DFT results

Crystal; Space group; System; Functional; Remark; Formation energy [eV/atom]
Cd₃MgS₄; Cmmm; -; DFT (PBEsol); -; -0.76
FeNi₃Ge₂O₈; P2₁/c; -; PBE+U; -; -1.68
Na₄In₂SbAs; P4/mmm; -; revPBE; -; -0.20
CdZnAl₄O₈; F-43m; -; TPSS; -; -2.60
CdZnSSe; R3m; -; r²SCAN+SOC; -; -0.84
In₃Ga; Fm-3m; -; DFT (PBE); -; 0.04
LiNbCl₆; R-3; -; revTPSS; doubtful: it includes the strain energy of another functional's geometry; -1.38
NaGa₃Al; P6/mmm; -; PET-MAD-S 1.6 (machine-learned potential); -; -0.01
TaTi₃Si₂Ge₂; Pmmm; -; rSCAN; doubtful: it includes the strain energy of another functional's geometry; -0.41
Pt2Pd2GeSi3; Pm; -; optB86b-vdW; doubtful: it includes the strain energy of another functional's geometry; -0.54
Pb₃Ge; C2/m; -; SevenNet-0 (machine-learned potential); -; 0.09
CrMnPt2Cd2; R3m; -; PET-OMat-S (machine-learned potential); not the ground state; 0.12
In₂GeSiO₇; Cm; -; DFT (LDA); doubtful: it includes the strain energy of another functional's geometry; -2.20
Ni₂CoInSb; P3m1; -; DFT (PBEsol); -; -0.06
Ba₂Sb; Pnma; -; PET-OMAD-S (machine-learned potential); -; -0.82
GeSi₈C₃; Cm; -; PET-MAD-S 1.6 (machine-learned potential); -; 0.39
NbSeTe; P-6m2; P-6m2 ordering, 35% unlike pairs; DFT (LDA); doubtful: it includes the strain energy of another functional's geometry; -0.64
HfVO4; I-4m2; started as Imm2; DFT (PBEsol); -; -2.96
Sn2SiC; P-6m2; -; MS2; doubtful: it includes the strain energy of another functional's geometry; 1.95
ThPtPb; P-62m; -; r²SCAN+rVV10; -; -0.85
NbWZrS6; -; sheet; DFT (r2SCAN); doubtful: it includes the strain energy of another functional's geometry; -1.16
ZrSi₄C₅; R3m; -; r²SCAN+D3(BJ); -; -0.22
GeBiSbSe4; I-4m2; -; DFT (PBEsol); -; -0.20
Bi₂Sb₂SeTe₅; Pm; -; DFT (PBEsol); doubtful: it includes the strain energy of another functional's geometry; -0.16
Zr₃Cu₄Ge₂; P-62m; -; DFT (PBEsol); -; -0.54
Au3Cu3Bi2; Amm2; -; PET-OMAD-S (machine-learned potential); -; 0.07
SiGe; I-4m2; -; MS2; doubtful: it includes the strain energy of another functional's geometry; 0.39
HfVAlC; P3m1; P3m1 ordering, 50% unlike pairs; optB88-vdW; doubtful: it includes the strain energy of another functional's geometry; -0.61
FeCoPd; P3m1; -; DFT (PBEsol); -; 0.10
NbSiO₄; I4₁md; -; DFT (r2SCAN); -; -2.70
Zn₄Co₆O₁₃; Fmm2; -; PBE+U; -; -1.33
PbGeSi4N8; F-43m; -; PET-MAD-S 1.6+D3(BJ) (machine-learned potential); -; -0.60